compound  symmetry  case  theory  remark  result
2H-copper aluminum oxide  P6₃/mmc  -1.2% biaxial strain in the (11-20) plane  r2SCAN meta-GGA  -  calculated smallest valence-to-conduction band gap at the same k-point 2.795 eV
silver hexafluoroantimonate  R3̄  -  BLYP  without LO-TO splitting  highest phonon wavenumber at q = 0 (without LO–TO splitting) 550 cm⁻¹
Zr₂InN MAX phase  -  +2% biaxial strain in the (11-20) plane  r2SCAN meta-GGA  -  lowest zone-center optical phonon frequency (negative if imaginary) 60.84 cm⁻¹
ScAlCO  P63mc  +0.8% uniaxial strain along [1-100]  r2SCAN meta-GGA  -  lattice constant a 3.266 angstrom; length of lattice vector c 10.18 angstrom; D_calc 3.547 g/cc; mean nearest-neighbour distance 1.950 angstrom; shortest C–X distance (X in the first shell) 2.039 angstrom; longest C bond length in the first coordination shell 2.048 angstrom
SrIrZn₂  Cm  -  r2SCAN meta-GGA  -  atomic volume 22.1 Å^3/atom
HfZrCO  R3m  -  GAM  -  E_f -1.19 eV per atom
AuInSn  Ima2  -  r2SCAN meta-GGA  -  atomic volume 22.9 Å^3/atom
Ba₄PoTe₃  Pm3̄m  -  DFT (PBEsol)  -  bulk modulus B0 31 GPa